DFT results

At the DFT-PBEsol level, monoclinic AuKCsP in P2₁/m (at 1 GPa) (remark: without LO-TO splitting) shows a top zone-centre optical mode of 319 1/cm.
According to DFT-PBEsol, tetragonal stannic selenide in I-42d (-3% uniaxial strain along [110]) (remark: doubtful: it relaxed to a cell whose proportions differ from the given one's by over 8%) has a lowest Γ-point phonon frequency excluding acoustic modes (imaginary reported as negative) of 24.64 1/cm.
According to PET-MAD-S 1.6 (machine-learned potential), monoclinic AlGa₄ in C2/m (remark: without LO-TO splitting) has a top zone-centre optical mode of 184 1/cm.
According to PBEsol+DMFT, tetragonal PtRu in P4/mmm has a largest long-lived d-shell local moment in the paramagnetic state of 0.240 μB, a largest equal-time local magnetic moment of any d shell of 1.618 μB and a quasiparticle mass enhancement of 1.196.
According to SCAN+rVV10, orthorhombic AgCd₃Ta₆ in Amm2 has a DOS near EF (about ±0.2 eV) of 0.472 states/eV per atom.
At the optB88-vdW level, tetragonal AlLaLi₂O₄ in I-42m (+2.4% biaxial strain in the (110) plane) shows a computed smallest valence-to-conduction band gap at the same k-point of 4.634 eV.
At the SevenNet-0 (machine-learned potential) level, Ag3NbS2TeSe in Cm (+1% biaxial strain in the (001) plane) shows a strain energy Es of 0.667 meV/atom and a ⟨σ∥⟩ (tension positive) of 0.346 GPa.
At the DFT-PBEsol level, orthorhombic HfSSe in Pnma (remark: doubtful: two programs disagree under PBEsol) shows a cell volume per atom of 20.5 Å³/atom.
At the DFT (r2SCAN) level, NaLi2H3I2ClBr3 in P1 shows an E_f of -1.01 eV per atom.
At the DFT (LDA) level, monoclinic CdSbP in C2 (+0.5% uniaxial strain along [100]) shows a cell volume per atom of 25.4 Å³/atom.
At the DFT-PBEsol level, LaSe2 in Immm shows a lowest Γ-point phonon frequency excluding acoustic modes (imaginary reported as negative) of 29.72 1/cm.
At the DFT-PBEsol level, GaAlAsSb in Pmc21 (remark: without LO-TO splitting) shows a top zone-centre optical mode of 347 1/cm.
At the DFT-PBEsol level, rhombohedral CeRbS₂ in R-3m shows a magnetic moment of 0.25 Bohr magnetons per atom.
According to WC, monoclinic AuNi₄ in C2/m (on the lattice of Pt4Au) has a magnetic moment of 0.57 Bohr magnetons per atom.
According to Stillinger-Weber (force field), wurtzite zinc monoselenide in P6₃mc (+3% uniaxial strain along [1-100], other dimensions held) has a strain energy Es of 6.707 meV/atom and a tension-positive uniaxial stress of 3.226 GPa.
According to rev-vdW-DF2, trigonal SnTl₂STe₂ in P3m1 has a cell volume per atom of 30.7 Å³/atom.
At the MACE-MPA-0 (machine-learned potential) level, monoclinic GaIn₂AlPSb₃ in Pm shows a G_VRH of 20.46 GPa, a VRH Young's modulus of 53.49 GPa, a frequency of the highest optical mode at Γ in the computed cell of 358.4 1/cm, a ΔE_mix vs. Amm2 In₃GaPSb₃ and Amm2 Al₃GaPSb₃ of 14.74 meV/atom, an isotropic Poisson ratio (VRH) of 0.307 and a hardness (Vickers, empirical estimate) of 3.089 GPa.
According to hybrid DFT (HSE06), orthorhombic GaSrSi in Pmmm has a computed band gap of 0.00 eV.
At the B1WC level, rhombohedral CuKCl₂ in R-3m (-1% biaxial strain in the (0001) plane) shows a computed smallest valence-to-conduction band gap at the same k-point of 4.941 eV.
According to DFT (r2SCAN), orthorhombic CdMg₂O₃ in Cmcm has a theoretical density of 5.350 g cm⁻³, a mean NN distance of 2.091 Å, a lattice parameter a of 4.459 Å, a lattice parameter b of 13.16 Å, a c-axis lattice parameter of 4.421 Å and a mean bond length between the Cd site and its 6 nearest neighbours of 2.267 Å.
At the DFT (LDA) level, trigonal Sn₂ZrO₆ in P-31m (on the lattice of ZrGe2O6) shows a lowest Γ-point phonon frequency excluding acoustic modes (imaginary reported as negative) of 54.33 1/cm.
At the hybrid DFT (HSE06) level, trigonal Ga₂Zn₂MgSr in P-3m1 (remark: without LO-TO splitting) shows a top zone-centre optical mode of 201 1/cm.
According to DFT (r2SCAN), rhombohedral Zn₂Hg₂MgO₅ in R3m (remark: without LO-TO splitting) has a top zone-centre optical mode of 621 1/cm.
According to hybrid DFT (HSE06), ZnHfS3 in R-3c has a cell volume per atom of 21.0 Å³/atom.